Ga6TeSe5, sheet | LDA (remark: doubtful: it includes the strain energy of another functional's geometry) | energy of mixing from GaTe and GaSe as such sheets 5.329 meV/atom
ordered GaTe0.75Se0.25, two-dimensional crystal | SevenNet-0 (machine-learned potential) | energy of mixing from GaTe and GaSe as such sheets 7.319 meV/atom
ordered GaTe0.25Se0.75, two-dimensional crystal | PBE+D3(BJ) (remark: doubtful: it includes the strain energy of another functional's geometry) | energy of mixing from GaTe and GaSe as such sheets 12.28 meV/atom
ordered GaTe0.5Se0.5, two-dimensional crystal | PBE+D3(BJ) (remark: doubtful: it includes the strain energy of another functional's geometry) | energy of mixing from GaTe and GaSe as such sheets 11.62 meV/atom
Ga3Te2Se, two-dimensional crystal | BLYP | energy of mixing from GaTe and GaSe as such sheets 7.571 meV/atom